DFT results

crystal, symmetry, case, functional, remark, result
C15H12Br2N2O3, Cc, "Cl on O's site, site 4a at 0.22 0.09 0.71", r²SCAN+rVV10 with HSE06 band edges, -, number of singly occupied orbitals in the +1 charge state 0.00; number of singly occupied orbitals in the 0 charge state 1; number of singly occupied orbitals in the -1 charge state 0.00
orthorhombic CaTiO3, Pnma, Ca vacancy, r²SCAN with HSE06 band edges, "By its imaginary polar vibration the perfect crystal would distort at 0 K, and these numbers are for the undistorted form", number of singly occupied orbitals in the +4 charge state 0.00; number of singly occupied orbitals in the +3 charge state 1; number of singly occupied orbitals in the +2 charge state 0.00; number of singly occupied orbitals in the -2 charge state 0.00
C₁₆H₁₂K₂O₆, "P2₁/c, monoclinic", "missing H atom, 4e site (0.19, 0.71, 0.24)", r²SCAN+rVV10 with HSE06 band edges, -, number of singly occupied orbitals in the +1 charge state 0.00; number of singly occupied orbitals in the 0 charge state 1; number of singly occupied orbitals in the -1 charge state 0.00
TaKS₅, "P2₁/c, monoclinic", "N atom occupying a S lattice site, 4e site (0.11, 0.73, 0.74)", r²SCAN with HSE06 band edges, -, number of singly occupied orbitals in the +1 charge state 0.00; number of singly occupied orbitals in the 0 charge state 1; number of singly occupied orbitals in the -1 charge state 0.00
Cd₄Se₃S, "Pmn2₁, orthorhombic", Se self-interstitial, r²SCAN+rVV10 with HSE06 band edges, -, number of singly occupied orbitals in the +2 charge state 0.00; number of singly occupied orbitals in the +1 charge state 1; number of singly occupied orbitals in the 0 charge state 0.00
BaSiP₂O₈, "C2/m, monoclinic", Mn atom occupying a Si lattice site, r²SCAN with HSE06 band edges, -, number of singly occupied orbitals in the 0 charge state 3; number of singly occupied orbitals in the -1 charge state 4; number of singly occupied orbitals in the -2 charge state 5
gamma-Ge3N4, Fd-3m, "As on Ge's site, site 16d at 0.5 0.5 0.5", r²SCAN with HSE06 band edges, -, number of singly occupied orbitals in the +1 charge state 0.00; number of singly occupied orbitals in the 0 charge state 1; number of singly occupied orbitals in the -1 charge state 0.00
RbZn₂HP₂O₈, "P1̄, triclinic", "C atom occupying an O lattice site, Wyckoff site 2i, x = 0.43, y = 0.7, z = 0.55", r²SCAN with HSE06 band edges, -, number of singly occupied orbitals in the +2 charge state 0.00; number of singly occupied orbitals in the +1 charge state 1; number of singly occupied orbitals in the 0 charge state 0.00; number of singly occupied orbitals in the -1 charge state 1; number of singly occupied orbitals in the -2 charge state 0.00
Ba2GaNbO6, Fm-3m, Nb vacancy, r²SCAN with HSE06 band edges, -, number of singly occupied orbitals in the +3 charge state 0.00; number of singly occupied orbitals in the +1 charge state 0.00; number of singly occupied orbitals in the 0 charge state 1; number of singly occupied orbitals in the -2 charge state 1; number of singly occupied orbitals in the -5 charge state 0.00
CaF2, Pnma, Y on Ca's site, r²SCAN with HSE06 band edges, -, number of singly occupied orbitals in the +1 charge state 0.00; number of singly occupied orbitals in the 0 charge state 1; number of singly occupied orbitals in the -1 charge state 0.00; number of singly occupied orbitals in the -2 charge state 1
BaZnF4, Cmc21, Li on Zn's site, r²SCAN with HSE06 band edges, further charges may be stable, number of singly occupied orbitals in the 0 charge state 1; number of singly occupied orbitals in the -1 charge state 0.00
NaBS₂O₈, "P2/c, monoclinic", Be atom occupying a B lattice site, r²SCAN with HSE06 band edges, further charges may be stable, number of singly occupied orbitals in the 0 charge state 1; number of singly occupied orbitals in the -1 charge state 0.00
MgNa₄TeO₆, "C2, monoclinic", "missing Na atom, at (0, 0, 0), Wyckoff 2a", r²SCAN with HSE06 band edges, further charges may be stable, number of singly occupied orbitals in the 0 charge state 1; number of singly occupied orbitals in the -1 charge state 0.00
brookite TiO2, Pbca, interstitial Li, r²SCAN with HSE06 band edges, further charges may be stable, number of singly occupied orbitals in the +1 charge state 0.00; number of singly occupied orbitals in the 0 charge state 1
C₁₇H₁₅CdNO₆, "C2/c, monoclinic", "missing H atom, 8f site at (0.14, 0.41, 0.91)", r²SCAN+rVV10 with HSE06 band edges, -, number of singly occupied orbitals in the +1 charge state 0.00; number of singly occupied orbitals in the 0 charge state 1
Mg₃SrSiN₄, "I4₁/a, tetragonal", "missing N atom, 16f site at (0.05, 0.08, 0.2)", r²SCAN with HSE06 band edges, further charges may be stable, number of singly occupied orbitals in the +3 charge state 0.00; number of singly occupied orbitals in the +2 charge state 1; number of singly occupied orbitals in the +1 charge state 0.00; number of singly occupied orbitals in the 0 charge state 1
Cu2ScGaO4, P-3m1, Cu on Sc's site, r²SCAN with HSE06 band edges, further charges may be stable, number of singly occupied orbitals in the 0 charge state 2; number of singly occupied orbitals in the -1 charge state 1; number of singly occupied orbitals in the -2 charge state 0.00
Ba₄NaSb₃O₁₂, "Im3̄m, cubic", W atom occupying a Sb lattice site, r²SCAN with HSE06 band edges, further charges may be stable, number of singly occupied orbitals in the +1 charge state 0.00; number of singly occupied orbitals in the 0 charge state 1
HgCuAgSiSe₄, "I4̄, tetragonal", missing Si atom, r²SCAN with HSE06 band edges, further charges may be stable, number of singly occupied orbitals in the +2 charge state 0.00; number of singly occupied orbitals in the 0 charge state 0.00; number of singly occupied orbitals in the -2 charge state 2
zinc-blende GaAs, F-43m, Ba on Ga's site, r²SCAN with HSE06 band edges, -, number of singly occupied orbitals in the +1 charge state 0.00; number of singly occupied orbitals in the 0 charge state 1; number of singly occupied orbitals in the -1 charge state 0.00
chalcopyrite MgGeSb₂, -, Mn atom occupying a Mg lattice site, r²SCAN+rVV10 with HSE06 band edges, -, number of singly occupied orbitals in the 0 charge state 5
Sr6Sc2Al4O15, C2, Fe on Sc's site, r²SCAN with HSE06 band edges, further charges may be stable, number of singly occupied orbitals in the +2 charge state 3; number of singly occupied orbitals in the +1 charge state 4; number of singly occupied orbitals in the 0 charge state 5; number of singly occupied orbitals in the -1 charge state 4; number of singly occupied orbitals in the -3 charge state 4
zirconium(IV) pyrophosphate, "Pnnm, orthorhombic", "C atom occupying an O lattice site, Wyck. 2c, x/a = 0, y/b = 0.5, z/c = 0", r²SCAN with HSE06 band edges, "further charges may be stable; The perfect crystal gains by a distortion that a defect or a carrier set off in another calculation, so it is probably unstable at 0 K, and these numbers are for the undistorted form", number of singly occupied orbitals in the +2 charge state 0.00; number of singly occupied orbitals in the 0 charge state 2; number of singly occupied orbitals in the -1 charge state 1; number of singly occupied orbitals in the -2 charge state 0.00
Rb₂GeS₃, "C2/m, monoclinic", "missing Rb atom, Wyckoff site 4i, x = 0.08, y = 0, z = 0.36", r²SCAN+rVV10 with HSE06 band edges, further charges may be stable, number of singly occupied orbitals in the 0 charge state 1; number of singly occupied orbitals in the -1 charge state 0.00
MgCd7Te8, F-43m, interstitial Te, r²SCAN+rVV10 with HSE06 band edges, -, number of singly occupied orbitals in the +2 charge state 0.00; number of singly occupied orbitals in the +1 charge state 1; number of singly occupied orbitals in the 0 charge state 0.00
GaYS₃, "Ama2, orthorhombic", missing Ga atom, r²SCAN+rVV10 with HSE06 band edges, further charges may be stable, number of singly occupied orbitals in the +3 charge state 0.00; number of singly occupied orbitals in the +1 charge state 0.00; number of singly occupied orbitals in the -1 charge state 0.00; number of singly occupied orbitals in the -2 charge state 1; number of singly occupied orbitals in the -3 charge state 0.00
TiHf₃O₈, "P1̄, triclinic", Al atom occupying a Ti lattice site, r²SCAN with HSE06 band edges, -, number of singly occupied orbitals in the +1 charge state 0.00; number of singly occupied orbitals in the 0 charge state 1; number of singly occupied orbitals in the -1 charge state 0.00
Mg3N2, Ia-3, "N vacancy, site 8a at 0 0 0", r²SCAN with HSE06 band edges, -, number of singly occupied orbitals in the +3 charge state 0.00; number of singly occupied orbitals in the +2 charge state 1; number of singly occupied orbitals in the +1 charge state 0.00
Mg4Te3S, Pmn21, interstitial Mg, r²SCAN+rVV10 with HSE06 band edges, further charges may be stable, number of singly occupied orbitals in the +2 charge state 0.00; number of singly occupied orbitals in the +1 charge state 1; number of singly occupied orbitals in the 0 charge state 0.00
NASICON-type SrZr₄P₆O₂₄, -, "Nb atom occupying a Zr lattice site, Wyck. 6c, x/a = 0, y/b = 0, z/c = 0.36", r²SCAN with HSE06 band edges, -, number of singly occupied orbitals in the +1 charge state 0.00; number of singly occupied orbitals in the 0 charge state 1; number of singly occupied orbitals in the -1 charge state 2; number of singly occupied orbitals in the -2 charge state 3
Ba2TiSnO6, Fm-3m, Fe on Sn's site, r²SCAN with HSE06 band edges, further charges may be stable, number of singly occupied orbitals in the +3 charge state 5; number of singly occupied orbitals in the +2 charge state 4; number of singly occupied orbitals in the +1 charge state 3; number of singly occupied orbitals in the -1 charge state 5; number of singly occupied orbitals in the -2 charge state 4
NbCuO₃, "C2/m, monoclinic", "N atom occupying an O lattice site, Wyckoff site 4i, x = 0.13, y = 0, z = 0.44", r²SCAN with HSE06 band edges, further charges may be stable, number of singly occupied orbitals in the 0 charge state 1; number of singly occupied orbitals in the -1 charge state 0.00